With rev-vdW-DF2, we obtain for CoFe5 in Cmmm, no. 65 (in the unit cell of Fe5Ir) a magnetic moment of 2.41 μB per atom.
Calculations on KRb5O2Te in P4/mmm, no. 123 with HISS (remark: without LO-TO splitting) yield a highest zone-center phonon of 318 cm⁻¹.